Simulation summary

Calculations on GaRh$_5$Hf$_2$B$_2$ (P4/mbm) with DFT (r2SCAN) yield an absorption cross section per particle volume (C$_{abs}$/V) for a small sphere immersed in water, 400 to 700 nm of 12 μm²/μm³ and an absorption cross section per particle volume (C$_{abs}$/V) for a small sphere immersed in water, 700 to 1350 nm of 4.5 μm²/μm³. With DFT (r2SCAN), we obtain for Ru$_2$Ta (Cmmm) an absorption cross section per particle volume (C$_{abs}$/V) for a small sphere immersed in water, 400 to 700 nm of 8.6 μm²/μm³ and an absorption cross section per particle volume (C$_{abs}$/V) for a small sphere immersed in water, 700 to 1350 nm of 4.4 μm²/μm³. Calculations on SnAuTb (P6$_3$mc) with DFT (r2SCAN) yield an absorption cross section per particle volume (C$_{abs}$/V) for a small sphere immersed in water, 400 to 700 nm of 11 μm²/μm³ and an absorption cross section per particle volume (C$_{abs}$/V) for a small sphere immersed in water, 700 to 1350 nm of 2.5 μm²/μm³. Calculations on CsRbAu2Hg2 (P-3m1) with DFT (r2SCAN) yield an absorption cross section per particle volume (C$_{abs}$/V) for a small sphere immersed in water, 400 to 700 nm of 10 μm²/μm³ and an absorption cross section per particle volume (C$_{abs}$/V) for a small sphere immersed in water, 700 to 1350 nm of 20 μm²/μm³. With DFT (r2SCAN), we obtain for LaPd2Si3 (I4/mmm) an absorption cross section per particle volume (C$_{abs}$/V) for a small sphere immersed in water, 400 to 700 nm of 19 μm²/μm³ and an absorption cross section per particle volume (C$_{abs}$/V) for a small sphere immersed in water, 700 to 1350 nm of 6.9 μm²/μm³. With DFT (r2SCAN), we obtain for Pt$_4$NiTa (Cmmm) an absorption cross section per particle volume (C$_{abs}$/V) for a small sphere immersed in water, 400 to 700 nm of 9.3 μm²/μm³ and an absorption cross section per particle volume (C$_{abs}$/V) for a small sphere immersed in water, 700 to 1350 nm of 3.4 μm²/μm³. Calculations on Al$_2$AgMgSr (Imm2) with DFT (r2SCAN) yield an absorption cross section per particle volume (C$_{abs}$/V) for a small sphere immersed in water, 400 to 700 nm of 18 μm²/μm³ and an absorption cross section per particle volume (C$_{abs}$/V) for a small sphere immersed in water, 700 to 1350 nm of 6.2 μm²/μm³. Calculations on In$_5$Pt$_2$Y$_4$ (P2/m) with DFT (r2SCAN) yield an absorption cross section per particle volume (C$_{abs}$/V) for a small sphere immersed in water, 400 to 700 nm of 20 μm²/μm³ and an absorption cross section per particle volume (C$_{abs}$/V) for a small sphere immersed in water, 700 to 1350 nm of 5.2 μm²/μm³. Calculations on Y$_4$P$_3$Te (P6$_3$/mmc) with DFT (r2SCAN) yield an absorption cross section per particle volume (C$_{abs}$/V) for a small sphere immersed in water, 400 to 700 nm of 9.3 μm²/μm³ and an absorption cross section per particle volume (C$_{abs}$/V) for a small sphere immersed in water, 700 to 1350 nm of 11 μm²/μm³. Calculations on AuNdSb (P6$_3$/mmc) with DFT (r2SCAN) yield an absorption cross section per particle volume (C$_{abs}$/V) for a small sphere immersed in water, 400 to 700 nm of 14 μm²/μm³ and an absorption cross section per particle volume (C$_{abs}$/V) for a small sphere immersed in water, 700 to 1350 nm of 3.7 μm²/μm³. Calculations on Zn$_{16}$AgLa$_2$ (R3m) with DFT (r2SCAN) yield an absorption cross section per particle volume (C$_{abs}$/V) for a small sphere immersed in water, 400 to 700 nm of 12 μm²/μm³ and an absorption cross section per particle volume (C$_{abs}$/V) for a small sphere immersed in water, 700 to 1350 nm of 3.8 μm²/μm³. Calculations on Pt$_2$Ca$_2$Sr (P4/mbm) with DFT (r2SCAN) yield an absorption cross section per particle volume (C$_{abs}$/V) for a small sphere immersed in water, 400 to 700 nm of 22 μm²/μm³ and an absorption cross section per particle volume (C$_{abs}$/V) for a small sphere immersed in water, 700 to 1350 nm of 6.6 μm²/μm³.